First-principles data

We ran r²SCAN on Ti3IrSi4 (Pm) (-2.25% uniaxial strain along [100]) and found that its density of states within about 0.2 eV of the Fermi energy is 0.556 states/eV per atom, its E(ε) − E(0) is 5.416 meV per atom and its uniaxial stress σ (positive in tension) is -5.269 GPa.
We ran GGA-PBEsol on Ni2Ga (P63/mmc) (remark: doubtful) and found that its density of states within about 0.2 eV of the Fermi energy is 0.484 states/eV per atom.